Simulation summary

RuO₂ (P4₂/mnm, No. 136), interstitial P (Pᵢ) diffusion, fastest diffusion direction, in the (001) plane, p(PH₃) = p(H₂) = 1 bar, assuming a dilute solution and no compound formation by RPBE + harmonic transition-state theory on rescaled r2SCAN geometries and vibrations (remark: not checked against measurements; run without spin, though r2SCAN would give the crystal moments; one saddle of the network is mostly a move of host atoms, with an assumed prefactor; a lower path may have been missed; beyond the dilute limit, so only a formal value) → log10 of the permeability in atoms/(m s) (400 °C) 7.0, log10 of the permeability in atoms/(m s) (800 °C) 12.8
WSi₂ (I4/mmm, No. 139), interstitial Cl (Clᵢ) diffusion, fastest diffusion direction, in the (001) plane, p(HCl) = p(H₂) = 1 bar, assuming a dilute solution and no compound formation by RPBE + harmonic transition-state theory on rescaled r2SCAN geometries and vibrations (remark: not checked against measurements) → log10 of the permeability in atoms/(m s) (100 °C) -132.7, log10 of the permeability in atoms/(m s) (400 °C) -65.9, log10 of the permeability in atoms/(m s) (800 °C) -34.8